Computed values

crystal  space group  theory  density of states within about 0.2 eV of the Fermi level [states/eV per atom]  spin polarisation near the Fermi level [%]  largest spin moment on one atom [μB]
rhombohedral MgLa2CrO6  R-3  GGA-PBEsol  0.522  100  1.862